Computed values

- fluorinated (-111) surface of monoclinic HfO<sub>2</sub> with 18.3 F atoms per nm², C atom (bonded to 3 H and Al; one of 2 alike) of intact adsorbed AlMe2(OiPr), 0.76 nm⁻² coverage: r²SCAN on r²SCAN+rVV10 geometries (remark: the surface is metastable, as it has a lower form; a bond of the surface opens) Bader charge of C (ground state) -0.74 e, Bader charge of C (with the core hole, counting its charge) -1.39 e, adsorbate's gain of Bader electrons with the core hole (which overstates the charge transfer) 0.08, range of the initial-state C 1s shifts over the like atoms (highest less lowest) 0.18 eV
- hydroxylated (101) face of α-cristobalite SiO<sub>2</sub> with 4.9 OH nm⁻² present as single silanols, band of the antisymmetric C-H stretch of CH3 bonded to Si (6 modes per cell) at the reacting site before the step O-SiMe3* + SiCl4 → O-SiCl3* + SiMe3Cl (earlier: SiMe3(NMe2) binds at O-H and loses NMe2 as HNMe2), slab model with a cell area of 1.6 nm²: HSE06-D3(BJ) (remark: not checked against measurements) infrared intensity (per cell, field normal to the surface) 12 km/mol